DFT results

compound  symmetry  case  method  remark  result
CoSi<sub>2</sub>  No. 225  Na diffusion by exchange with a vacancy, on Si's site, paired with a vacancy of Si  optB86b-vdW on r²SCAN geometries  the same calculation in r2SCAN missed its lab check  activation energy of diffusion at a fixed vacancy concentration 0.74 eV
AlMe2Cl adsorbed on hydroxylated monoclinic HfO2(001), with 7.6 bridging OH per nm²  -  coverage 0.95 per nm², intact  rev-vdW-DF2//r²SCAN+rVV10  not checked against measurements  adsorption energy relative to ½ [AlMe2Cl]2 -1.28 eV
4H-SiC  P63mc  interstitial Ti, 4H polytype, charge +3, spin 1/2, about Cs symmetry, nucleus: Ti with 6 C at 1.96 to 2.42 Å and 6 Si at 2.23 to 2.54 Å, part of the defect and with the most spin  r²SCAN on HSE06 geometries  transition-metal guests' couplings missed their lab check; a mean over unlike nuclei or directions; the orbital term is left out, and may be large; in a test radical the isotropic part was over 25% off the all-electron value  axial component of the ⁴⁷Ti hyperfine tensor, (A∥ − a<sub>iso</sub>)/2 8.06 MHz
InGaZnO<sub>4</sub>  No. 10  point defect Ir<sub>Ga</sub>, with its cations ordered, net spin 1 μB at charge +3 and 0 μB at charge +2  DD-r²SCAN  -  mass-weighted displacement ΔQ between charge states +3 and +2 2.13 amu^½ Å; maximum ionic displacement between the +3 and +2 charge states 0.10 angstrom